Calculated properties

r²SCAN run on La2Ag2GeSi [P-6m2] finished: mean interband ε2 from 800 to 2500 nm = 21
r²SCAN run on LaAu4Cd2 [I4/mmm] finished: formation energy = -0.6 eV/atom
r²SCAN+U+rVV10 run on K2NiCl6 [Fm-3m] finished: electrons per atom (filled shells, K 3p) = 6.0, band centre from the valence band top (filled shells, K 3p) = -11.45 eV, electrons per atom (filled shells, Ni 3d) = 8.3, band centre from the valence band top (filled shells, Ni 3d) = -3.67 eV, electrons per atom (filled shells, Cl 3p) = 5.4, band centre from the valence band top (filled shells, Cl 3p) = -1.80 eV
r²SCAN+rVV10 run on Ge2SbSe3 [P21/m] finished: states at the Fermi level = 0.22 per eV per atom